Calculated properties

Compound, Symmetry, Method, Result
UNa6O6, R-3, r2SCAN+SOC, valence-band spin splitting 0.00 meV; spin-splitting coefficient αVB 0.00 eV Å; conduction-band spin splitting Δc 0.00 meV; spin-splitting parameter α of the conduction band 0.00 eV Å
Ta2BaSe6, P-31m, r2SCAN+SOC, valence-band spin splitting 0.00 meV; spin-splitting coefficient αVB 0.00 eV Å; conduction-band spin splitting Δc 0.00 meV; spin-splitting parameter α of the conduction band 0.00 eV Å
Ga2MgO4, Cm, r2SCAN+SOC, valence-band spin splitting 0.00 meV; conduction-band spin splitting Δc 0.00 meV
ZnCaSi3O8, P-1, r2SCAN+SOC, valence-band spin splitting 0.00 meV; spin-splitting coefficient αVB 0.00 eV Å; conduction-band spin splitting Δc 0.00 meV; spin-splitting parameter α of the conduction band 0.00 eV Å
TeO3, C2/m, r2SCAN+SOC, valence-band spin splitting 0.00 meV; spin-splitting coefficient αVB 0.00 eV Å; conduction-band spin splitting Δc 0.00 meV; spin-splitting parameter α of the conduction band 0.00 eV Å
CdCuRbO2, P2/c, r2SCAN+SOC, valence-band spin splitting 0.00 meV; spin-splitting coefficient αVB 0.00 eV Å; conduction-band spin splitting Δc 0.00 meV; spin-splitting parameter α of the conduction band 0.00 eV Å
SiH, P-3m1, r2SCAN+SOC, valence-band spin splitting 0.00 meV; spin-splitting coefficient αVB 0.00 eV Å; conduction-band spin splitting Δc 0.00 meV; spin-splitting parameter α of the conduction band 0.00 eV Å
YPTeSe3, P-1, r2SCAN+SOC, valence-band spin splitting 0.00 meV; spin-splitting coefficient αVB 0.00 eV Å; conduction-band spin splitting Δc 0.00 meV; spin-splitting parameter α of the conduction band 0.00 eV Å
SnSbO2Br, Cmcm, r2SCAN+SOC, valence-band spin splitting 0.00 meV; spin-splitting coefficient αVB 0.00 eV Å; conduction-band spin splitting Δc 0.00 meV; spin-splitting parameter α of the conduction band 0.00 eV Å
AlKP4O12, C2/m, r2SCAN+SOC, valence-band spin splitting 0.00 meV; spin-splitting coefficient αVB 0.00 eV Å; conduction-band spin splitting Δc 0.00 meV; spin-splitting parameter α of the conduction band 0.00 eV Å
CaSnCl6, C2/m, r2SCAN+SOC, valence-band spin splitting 0.00 meV; spin-splitting coefficient αVB 0.00 eV Å; conduction-band spin splitting Δc 0.00 meV; spin-splitting parameter α of the conduction band 0.00 eV Å
scheelite-type ReAgO4, -, r2SCAN+SOC, valence-band spin splitting 0.00 meV; spin-splitting coefficient αVB 0.00 eV Å; conduction-band spin splitting Δc 0.00 meV; spin-splitting parameter α of the conduction band 0.00 eV Å